formula  case  theory  remark  result
gaseous SiMe2F(NHSiMe3)  name: fluorodimethyl(trimethylsilylamino)silane  B2GP-PLYP-D3(BJ)//ωB97X-D3(BJ)  not checked against measurements  vertical ionisation energy (VIE) 9.40 eV; adiabatic ionisation energy 8.59 eV
gaseous OBr2  name: oxygen dibromide  CCSD(T)//ωB97X-D3(BJ)  not checked against measurements  vertical ionisation energy (VIE) 10.22 eV; EA (vertical) 1.43 eV; adiabatic electron affinity 2.38 eV; anion vertical detachment energy 3.45 eV
gaseous Si(nPr)Cl  name: chloro(propyl)silicon  ωB97M-V//ωB97X-D3(BJ)  not checked against measurements  vertical ionisation energy (VIE) 8.63 eV; adiabatic ionisation energy 8.18 eV; EA (vertical) 0.53 eV; anion vertical detachment energy 0.97 eV
gaseous PtBr2(CO)  name: dibromo(carbonyl)platinum  B2GP-PLYP-D3(BJ)//ωB97X-D3(BJ)  not checked against measurements  vertical ionisation energy (VIE) 9.34 eV; adiabatic ionisation energy 9.30 eV; EA (vertical) 2.57 eV; adiabatic electron affinity 3.21 eV; anion vertical detachment energy 3.59 eV
gaseous CH2ClCH2Cl  name: 1,2-dichloroethane  r²SCAN-D4//ωB97X-D3(BJ)  this method's mean absolute error is over its lab check's limit  vertical ionisation energy (VIE) 10.53 eV
gaseous RhF2(NH2)  name: amidodifluororhodium  PBE0-D3(BJ)//ωB97X-D3(BJ)  not checked against measurements; a ground state's spin is unsure  vertical ionisation energy (VIE) 9.94 eV; adiabatic ionisation energy 9.62 eV; EA (vertical) 2.05 eV; adiabatic electron affinity 2.49 eV
gaseous AlBr2  name: aluminium dibromide  B2GP-PLYP-D3(BJ)//ωB97X-D3(BJ)  not checked against measurements  vertical ionisation energy (VIE) 8.47 eV; EA (vertical) 1.85 eV; adiabatic electron affinity 2.40 eV; anion vertical detachment energy 2.91 eV
gaseous Zr(NH2)2  name: diamidozirconium  CCSD(T)//ωB97X-D3(BJ)  not checked against measurements; a ground state's spin is unsure; not a one-electron transition, so may not be a spectrum's first strong band  vertical ionisation energy (VIE) 6.26 eV
gaseous SOF  name: fluorooxosulfur  B2GP-PLYP-D3(BJ)//ωB97X-D3(BJ)  not checked against measurements  vertical ionisation energy (VIE) 10.00 eV; adiabatic ionisation energy 9.80 eV; EA (vertical) 0.92 eV; anion vertical detachment energy 1.56 eV
gaseous ZnHF  name: fluorohydridozinc  r²SCAN-D4//ωB97X-D3(BJ)  not checked against measurements  vertical ionisation energy (VIE) 12.50 eV; adiabatic ionisation energy 12.19 eV; adiabatic electron affinity 0.16 eV; anion vertical detachment energy 1.18 eV
gaseous Mo(OMe)  name: methoxomolybdenum  B2GP-PLYP-D3(BJ)//ωB97X-D3(BJ)  not checked against measurements  vertical ionisation energy (VIE) 7.26 eV; adiabatic ionisation energy 7.03 eV; EA (vertical) 0.56 eV; adiabatic electron affinity 0.62 eV; anion vertical detachment energy 0.64 eV
gaseous MoCl2Br2  name: dibromodichloromolybdenum  PBE0-D3(BJ)//ωB97X-D3(BJ)  not checked against measurements  vertical ionisation energy (VIE) 8.70 eV; adiabatic ionisation energy 8.58 eV; EA (vertical) 2.05 eV; adiabatic electron affinity 2.77 eV; anion vertical detachment energy 3.44 eV
gaseous HfI3  name: hafnium triiodide  B2GP-PLYP-D3(BJ)//ωB97X-D3(BJ)  not checked against measurements  vertical ionisation energy (VIE) 7.26 eV; adiabatic ionisation energy 7.16 eV
gaseous MoF6  name: molybdenum hexafluoride  ωB97M-V//ωB97X-D3(BJ)  not checked against measurements  vertical ionisation energy (VIE) 15.48 eV; adiabatic ionisation energy 13.52 eV; EA (vertical) 3.69 eV; adiabatic electron affinity 4.24 eV; anion vertical detachment energy 4.71 eV
gaseous AsO2Br  name: bromodioxoarsenic  B2GP-PLYP-D3(BJ)//ωB97X-D3(BJ)  not checked against measurements  vertical ionisation energy (VIE) 11.92 eV; adiabatic ionisation energy 11.36 eV; EA (vertical) 1.50 eV; adiabatic electron affinity 2.98 eV; anion vertical detachment energy 3.87 eV
gaseous BeI  name: beryllium monoiodide  PBE0-D3(BJ)//ωB97X-D3(BJ)  not checked against measurements  vertical ionisation energy (VIE) 8.43 eV; adiabatic ionisation energy 8.35 eV; EA (vertical) 1.05 eV; adiabatic electron affinity 1.28 eV; anion vertical detachment energy 1.56 eV